Computed values

Ti₃Ge (Pm3̄m) was studied in r²SCAN, where its calculated density equals 5.625 g/cm³, its average nearest-neighbour interatomic distance equals 2.826 Å, its lattice parameter along the a axis equals 3.997 Å and its mean distance d_avg of the 12 nearest atoms from the Ti site equals 2.826 Å.
Within r²SCAN, Sc₄Au₆CuAg (I4mm) is found to have a calculated density of 11.81 g/cm³, an average nearest-neighbour interatomic distance of 2.825 Å, a lattice parameter along the a axis of 4.981 Å, a c of 17.38 Å, an average bond length from Ag to its 10 closest atoms of 2.874 Å and an average bond length from Cu to its 10 closest atoms of 2.860 Å.
Within r²SCAN, SnTaNbSO₅ (Cm) is found to have a calculated density of 5.587 g/cm³, an average nearest-neighbour interatomic distance of 1.988 Å, a lattice parameter along the a axis of 10.77 Å, a unit cell dimension b of 3.818 Å, a c of 8.483 Å and a lattice parameter β (conventional cell) of 120.7 °.
Sr₂SbSnBi (P2₁/m) was studied in r²SCAN, where its calculated density equals 5.516 g/cm³, its average nearest-neighbour interatomic distance equals 3.108 Å, its lattice parameter along the a axis equals 7.107 Å, its unit cell dimension b equals 4.718 Å, its c equals 11.75 Å and its lattice parameter β (conventional cell) equals 107.3 °.
Tl₃Ga₃SSe₅ (Cm) was studied in r²SCAN+D3(BJ), where its calculated density equals 6.324 g/cm³, its average nearest-neighbour interatomic distance equals 2.500 Å, its lattice parameter along the a axis equals 16.82 Å, its unit cell dimension b equals 3.875 Å, its c equals 12.12 Å and its lattice parameter β (conventional cell) equals 123.8 °.
Within r²SCAN, Ba₃STe₂ (P3̄m1) is found to have a calculated density of 4.831 g/cm³, an average nearest-neighbour interatomic distance of 3.391 Å, a lattice parameter along the a axis of 4.829 Å, a c of 11.90 Å and a mean distance d_avg of the 6 nearest atoms from the Ba site of 3.424 Å.
Within r²SCAN, RuAl₅ (P3̄m1) is found to have a calculated density of 4.247 g/cm³, an average nearest-neighbour interatomic distance of 2.689 Å, a lattice parameter along the a axis of 2.848 Å, a c of 13.14 Å and a mean distance d_avg of the 12 nearest atoms from the Ru site of 2.693 Å.
Within r²SCAN, Y₃Au₃Ag₃AlGa₂ (Imm2) is found to have a calculated density of 9.525 g/cm³, an average nearest-neighbour interatomic distance of 2.862 Å, a lattice parameter along the a axis of 4.775 Å, a unit cell dimension b of 14.32 Å, a c of 6.872 Å and an average bond length from Al to its 8 closest atoms of 2.832 Å.
KYO₂ (P6₃/mmc) was studied in r²SCAN, where its calculated density equals 4.141 g/cm³, its average nearest-neighbour interatomic distance equals 2.425 Å, its lattice parameter along the a axis equals 3.452 Å, its c equals 12.43 Å and its mean distance d_avg of the 6 nearest atoms from the K site equals 2.790 Å.
Mg₃ZrTi₂N₆ (C2/m) was studied in HSE06, where its calculated density equals 4.638 g/cm³, its average nearest-neighbour interatomic distance equals 2.118 Å, its lattice parameter along the a axis equals 5.318 Å, its unit cell dimension b equals 9.219 Å, its c equals 5.325 Å and its lattice parameter β (conventional cell) equals 109.4 °.
Within PBEsol, Zr₃SiC (Pm3̄m) is found to have a calculated density of 5.982 g/cm³, an average nearest-neighbour interatomic distance of 2.400 Å, a lattice parameter along the a axis of 4.433 Å and a mean distance d_avg of the 2 nearest atoms from the Zr site of 2.216 Å.
Within r²SCAN, Rh₂Al₃ (P3̄m1) is found to have a calculated density of 6.237 g/cm³, an average nearest-neighbour interatomic distance of 2.500 Å, a lattice parameter along the a axis of 4.160 Å, a c of 5.094 Å and a mean distance d_avg of the 11 nearest atoms from the Rh site of 2.650 Å.
Within r²SCAN, K₂CaZn₂Te₄ (C2/m) is found to have a calculated density of 4.263 g/cm³, an average nearest-neighbour interatomic distance of 2.905 Å, a lattice parameter along the a axis of 16.79 Å, a unit cell dimension b of 4.406 Å, a c of 8.508 Å and a lattice parameter β (conventional cell) of 109.9 °.
MgHg₃Se₃Te (Pmm2) was studied in r²SCAN, where its calculated density equals 6.830 g/cm³, its average nearest-neighbour interatomic distance equals 2.668 Å, its lattice parameter along the a axis equals 4.424 Å, its unit cell dimension b equals 4.432 Å, its c equals 12.28 Å and its mean distance d_avg of the 4 nearest atoms from the Hg site equals 2.732 Å.
Li2LaBiS4 (P2/m) was studied in r²SCAN, where its calculated density equals 4.545 g/cm³, its average nearest-neighbour interatomic distance equals 2.786 Å, its lattice parameter along the a axis equals 6.691 Å, its unit cell dimension b equals 4.065 Å, its c equals 7.025 Å and its lattice parameter β (conventional cell) equals 110.5 °.
Within r²SCAN, Cs3SbS3 (R3m) is found to have a calculated density of 3.836 g/cm³, an average nearest-neighbour interatomic distance of 2.865 Å, a lattice parameter along the a axis of 11.38 Å, a c of 7.139 Å and a mean distance d_avg of the 3 nearest atoms from the Sb site of 2.425 Å.
Within r²SCAN+D3(BJ), TiW₃S₆Te₂ (P3m1) is found to have a calculated density of 7.259 g/cm³, an average nearest-neighbour interatomic distance of 2.469 Å, a lattice parameter along the a axis of 3.291 Å, a c of 25.53 Å and a mean distance d_avg of the 6 nearest atoms from the W site of 2.516 Å.
Within r²SCAN, PtIr₂Cu₃ (P6̄m2) is found to have a calculated density of 15.98 g/cm³, an average nearest-neighbour interatomic distance of 2.642 Å, a lattice parameter along the a axis of 2.674 Å, a c of 12.93 Å and a mean distance d_avg of the 12 nearest atoms from the Ir site of 2.656 Å.
ordered Ga₀.₇₅Al₀.₂₅Sb (P4̄3m) was studied in r²SCAN, where its calculated density equals 5.168 g/cm³, its average nearest-neighbour interatomic distance equals 2.661 Å, its lattice parameter along the a axis equals 6.148 Å and its mean distance d_avg of the 4 nearest atoms from the Sb site equals 2.662 Å.
GaAsO₃ (R3m) was studied in r²SCAN, where its calculated density equals 5.135 g/cm³, its average nearest-neighbour interatomic distance equals 1.828 Å, its lattice parameter along the a axis equals 5.452 Å, its c equals 7.259 Å and its mean distance d_avg of the 6 nearest atoms from the Ga site equals 2.028 Å.
Within PBEsol, MgLuCu2 (Fm-3m) is found to have a calculated density of 8.047 g/cm³, an average nearest-neighbour interatomic distance of 2.797 Å, a lattice parameter along the a axis of 6.458 Å and a mean distance d_avg of the 8 nearest atoms from the Lu site of 2.797 Å.
Al5N4As (I-4m2) was studied in r²SCAN, where its calculated density equals 3.597 g/cm³, its average nearest-neighbour interatomic distance equals 1.965 Å, its lattice parameter along the a axis equals 3.252 Å, its c equals 23.20 Å and its mean distance d_avg of the 4 nearest atoms from the As site equals 2.349 Å.
Within r²SCAN, Hf₃TaAs (Pm3̄m) is found to have a calculated density of 11.41 g/cm³, an average nearest-neighbour interatomic distance of 2.634 Å, a lattice parameter along the a axis of 4.866 Å and a mean distance d_avg of the 6 nearest atoms from the As site of 2.433 Å.
Within r²SCAN, Ag₃AsO₄ (P4̄3n) (+3% biaxial strain in the (001) plane) is found to have a calculated density of 6.511 g/cm³, an average nearest-neighbour interatomic distance of 1.953 Å, a shortest Ag–X distance (X in the first shell) of 2.339 Å, a d_max from Ag to its first coordination shell of 2.432 Å and a perpendicular strain ε⊥ along the (001) normal of -3.897 %. As measured, unstrained Ag3AsO4 (P-43n) has a density of 6.657 g/cm³ (298 K).